compound; system; theory; remark; log10 of the ratio of the uptake rate on Ru(0001) to that on SiO₂ at 250 °C
bare Ru(0001) as against amorphous SiO₂ with 4.1 × 10¹⁴ OH/cm²; "initial uptake of bis(ethylcyclopentadienyl)ruthenium after the inhibitor 1,3-dimethylimidazol-2-ylidene (100 Pa; a full layer wherever it stays), precursor pressure at the surface 10 Pa"; transition-state theory on rev-vdW-DF2//r2SCAN+rVV10 (no better than guessing on published processes); "this method missed its lab check on sticking probabilities; first steps on ideal surfaces, not a film's selectivity; one patch of a glass that a learned potential made; the slab has a lower form; this approach missed its lab check on selectivity; uptake on Ru(0001) is rough; uptake on SiO2 is rough"; -6.0